DFT results

Q: What does HSE06 hybrid DFT give for the (100) surface of Li2RuSnO6 (space group Pnn2) (9.8 Å film)?
A: The EA is 5.83 eV.

Task: estimate the WC result for the Mn-Co-Ga compound MnCo3Ga4 (space group P4/mmm, tetragonal).
Answer: average DOS within approximately ±0.2 eV of the Fermi level 0.420 states/eV per atom, spin polarization near the Fermi level 0.47 % and maximum atom-resolved spin moment 2.511 Bohr magnetons

Task: estimate the BEEF-vdW result for the (101) surface of MnAu4Ag (space group P4/mmm) (12.5 Å film) (remark: not the ground state).
Answer: workfunction 4.93 eV

Task: estimate the r2SCAN+D3(BJ) result for the zirconium titanium nickel telluride ZrTiNi4Te6 (space group Pm, monoclinic).
Answer: cell volume per atom 22.9 Å³/atom

Q: What does r2SCAN+D3(BJ)-ATM give for zircon scandium vanadate (110) (film thickness 7.2 Å)?
A: The valence band maximum below the vacuum level is 8.01 eV.

Q: What does r2SCAN meta-GGA give for Ba2Sr3InGa5 (space group P-6m2)?
A: The unit-cell parameter a is 5.906 Å and the unit cell dimension c is 10.74 Å.

Q: What does r2SCAN meta-GGA give for a substitutional boron impurity at the zinc site (4-fold site) in tetragonal Zn2TiO4 (sublattice concentration 1/8)?
A: The total spin moment ms of the cell is 1 Bohr magnetons and the maximum atom-resolved spin moment is 0.246 Bohr magnetons.

Task: estimate the HSE06 hybrid DFT result for neutral Li at an interstitial site (Li(i)) in scandium chromium aluminum oxide ScCr2AlO6 (space group R3, rhombohedral) (relative to the pure elements, supercell of 40 atoms) (remark: doubtful: it includes the strain energy of another functional's geometry).
Answer: formation energy E_f 0.60 eV

Task: estimate the HSE06 hybrid DFT result for a S substitutional on O (SO) in SrZnC2O6 (space group R-3, rhombohedral) (4.17% S substitution).
Answer: unit-cell parameter a 4.992 Å, unit cell dimension c 17.03 Å, average nearest-neighbor distance at the doped site 1.732 Å and lattice volume change on a per-atom basis 2.901 %

Task: estimate the r2SCAN meta-GGA result for Co substituting for Pd in ScPdAg (space group I4mm) (1 in 9).
Answer: average DOS within approximately ±0.4 eV of the Fermi level 0.511 states/eV per atom, spin polarization near the Fermi level -1.31 %, total spin moment ms of the cell 1.632 Bohr magnetons and maximum atom-resolved spin moment 1.875 Bohr magnetons

Q: What does HSE06 hybrid DFT give for the neutral Zn vacancy (VZn) (site 6 of 7) in Zn7S5SeTe (space group R3m, rhombohedral) (relative to the pure elements, supercell of 42 atoms) (remark: doubtful: it includes the strain energy of another functional's geometry)?
A: The formation energy E_f is 4.52 eV.

Task: estimate the DFT-LDA result for the thorium nickel silicide ThNiSi (space group I4_1md, tetragonal).
Answer: average DOS within approximately ±0.2 eV of the Fermi level 0.916 states/eV per atom

Q: What does DFT-LDA give for a (110)-oriented surface of Zr-Cu-Ga compound ZrCu2Ga (space group Fm-3m, cubic) (film thickness 8.7 Å)?
A: The average DOS within approximately ±0.2 eV of the Fermi level is 0.458 states/eV per atom.

Task: estimate the BEEF-vdW result for Zr2PS2 (space group R-3m, rhombohedral).
Answer: minimum optical phonon frequency ω_min at the Γ point (imaginary modes negative) 94.45 1/cm

Q: What does HSE06 hybrid DFT give for the (110) surface of Sr2Nb2O7 (space group C2/m) (5.6 Å film)?
A: The valence band maximum below the vacuum level is 7.48 eV.

Q: What does r2SCAN meta-GGA give for Ag2GeTe3 (space group Cmc2_1, orthorhombic) (remark: doubtful: the gap is so narrow that the bands may be inverted)?
A: The directional harmonic mean hole mass ⟨1/mh*⟩⁻¹ is 0.267 m_e.

Q: What does DFT (PBEsol) give for the (010) surface of YScIr (space group Pnma) (12.7 Å film)?
A: The workfunction is 3.28 eV.

Q: What does HSE06 hybrid DFT give for a (110)-oriented surface of Mn-Fe-Ni compound MnFe2Ni2 (space group P4/mmm, tetragonal) (film thickness 3.5 Å)?
A: The workfunction is 4.11 eV.

Task: estimate the PET-OMat-S (machine-learned potential) result for the Hf-Ti-Zr-Ga compound HfTiZr4Ga4 (space group P4/m, tetragonal).
Answer: isotropic shear modulus μ (Hill approximation) 68.81 GPa, Young's modulus (Voigt–Reuss–Hill average) 171.1 GPa, highest Gamma-point phonon wavenumber of the calculated cell 260.7 1/cm, alloy formation enthalpy from the P4/mbm parent compounds HfZr2Ga2 and TiZr2Ga2 2.630 meV/atom, Hill-averaged Poisson ratio 0.243 and longitudinal wave speed cL in a polycrystal 5.231 km/s

Task: estimate the HSE06 hybrid DFT result for the neutral Cl vacancy (VCl) in a sheet of CoCl3 (cobalt(III) chloride) (simulation box of 32 atoms) (remark: doubtful: the cell may not be fully relaxed).
Answer: valence band maximum below the vacuum level 7.41 eV

Q: What does r2SCAN meta-GGA give for an As substitutional on P (AsP) (site 1 of 2) in In2Al2NP3 (space group Pmm2, orthorhombic) (1 out of 12)?
A: The unit-cell parameter a is 3.898 Å, the cell parameter along the b axis is 7.686 Å, the unit cell dimension c is 5.366 Å, the average nearest-neighbor distance at the 4-coordinate dopant site is 2.492 Å and the lattice volume change on a per-atom basis is 0.678 %.

Task: estimate the TM result for BaNCOI (001) (space group Pnma, orthorhombic) (film thickness 5.9 Å).
Answer: calculated bandgap energy 4.36 eV

Q: What does r2SCAN meta-GGA give for the neutral Cd vacancy (VCd) (site 2 of 5) in Cd5ZnS3Se3 (space group P3m1, trigonal) (simulation box of 36 atoms) (remark: doubtful: the moment doesn't fit the electron count, so bands are partly filled on this k-mesh)?
A: The total spin moment ms of the cell is 1.412 Bohr magnetons and the maximum atom-resolved spin moment is 0.237 Bohr magnetons.

Q: What does DFT (PBEsol) give for V substituting for Nb in NbCoAl (space group I4mm) (1 in 9)?
A: The average DOS within approximately ±0.4 eV of the Fermi level is 0.869 states/eV per atom, the spin polarization near the Fermi level is -1.06 %, the total spin moment ms of the cell is 0.786 Bohr magnetons and the maximum atom-resolved spin moment is 0.103 Bohr magnetons.